According to PBEsol ΔSCF on r²SCAN+rVV10 geometries, a surface Hf atom (bonded to 5 O, and to F of the adsorbate; 0.9 Å below the adsorbate-free surface's top heavy atom; one of 2 alike) beside reacted XeF2 (split into Xe (on Hf) and 2 × F (on Hf)) on clean monoclinic HfO2(001) surface (coverage 0.95 per nm²) (remark: its lab check passed, but had no case like this; the surface is metastable, as it has a lower form; other products may be lower; less sure for a transition metal in a compound) has a Hf 4f7/2 binding energy shift relative to the substrate peak of -0.14 eV.